Compound, Space group, Case, Method, Density of states within about 0.4 eV of the Fermi level [states/eV per atom], Spin polarisation near the Fermi level [%], Net spin moment of the cell [μB], Largest spin moment on one atom [μB]
Mn-Pt-Sn compound Mn₂Pt₉Sn, P4/mmm, "V_Pt⁰ defect (site 2 of 4), 24-atom cell", r²SCAN, 0.645, 17.35, 17.48, 4.207